First-principles data

Within DFT-LDA, Hf substituting for Nb (3-fold site) in Nb3GaC2 (P63/mmc) (1 in 24) is found to have a density of states within about 0.4 eV of the Fermi level of 0.330 states/eV per atom.
Neutral antisite silicon on the tungsten sublattice (SiW) in WMoSiGe₃ (Amm2, no. 38) (36-atom cell) was studied in r²SCAN+SOC, where its density of states within about 0.4 eV of the Fermi level equals 0.287 states/eV per atom.